Formula, Space group, Case, Functional, Volume [Å³ per atom]
hexagonal CaAgBi, P6₃mc, at 6 GPa, vdW-DF3-opt2, 23.7